Computed values

the gas-phase reaction NbCl5(NH3) → NbCl5 + NH3
functional: PBE0-D3(BJ)
Nb-N bond distance to the departing ligand in the reactant complex: 2.339 Å
sum of Wiberg-Mayer bond orders to the leaving ligand: 0.36
relaxed force constant of the bond that breaks: 109 N/m
Bader fragment charge of the leaving ligand before dissociation: 0.13 e
electronic bond dissociation energy without fragment relaxation: 144 kJ/mol

gas-phase reaction NbF4(NiPr2) → NbF4 + NiPr2
functional: PBE0-D3(BJ)
Nb-N bond distance to the departing ligand in the reactant complex: 1.905 Å
sum of Wiberg-Mayer bond orders to the leaving ligand: 1.20
relaxed force constant of the bond that breaks: 416 N/m
Bader fragment charge of the leaving ligand before dissociation: -0.27 e
electronic bond dissociation energy without fragment relaxation: 414 kJ/mol